Q: What does DFT-r2SCAN give for tetragonal MgHgSn2S4 in I-42m, No. 121?
A: The energy of formation is -0.47 eV per atom.

Q: What does r2SCAN+rVV10 give for rhombohedral Cs4BrF2 in R-3m, No. 166?
A: The energy of formation is -2.18 eV per atom.

Q: What does DFT-r2SCAN give for rhombohedral Mg2OsH6 in R-3, No. 148?
A: The energy of formation is -0.40 eV per atom.

Q: What does DFT-r2SCAN give for Ba3Rh2Ge2 in I4/mmm?
A: The energy of formation is -0.63 eV per atom.

Q: What does DFT-r2SCAN give for Cs2Pd3PtH2 in R-3m?
A: The energy of formation is -0.17 eV per atom.

Task: estimate the DFT-r2SCAN result for tetragonal Be8B3 in I4/mmm, No. 139.
Answer: energy of formation 0.23 eV per atom

Q: What does r2SCAN+rVV10 give for monoclinic BaSbSe2F in P21/m, No. 11?
A: The energy of formation is -1.92 eV per atom.

Q: What does DFT-r2SCAN give for tetragonal MgGa2 in I41/amd, No. 141?
A: The energy of formation is -0.07 eV per atom.
Experiment gives MgGa2 (phase not stated) a formation enthalpy of -34.2 kJ/mol (referred to solid Mg and solid Ga).

Task: estimate the r2SCAN+rVV10 result for Hg2AuSbF6 in R3.
Answer: energy of formation -1.80 eV per atom

Task: estimate the r2SCAN+rVV10 result for orthorhombic Tl2PdSe2 in Cmcm, No. 63.
Answer: energy of formation -0.40 eV per atom

Q: What does DFT-r2SCAN give for hexagonal Cr4TaN5 in P-6m2, No. 187?
A: The energy of formation is -0.91 eV per atom.

Task: estimate the r2SCAN+D4 result for tetragonal mercuric fluoride in P4/nmm, No. 129.
Answer: energy of formation -1.61 eV per atom
In experiments on HgF2 (fluorite (C1), Fm-3m), the formation enthalpy is -422.6 kJ/mol (298.15 K).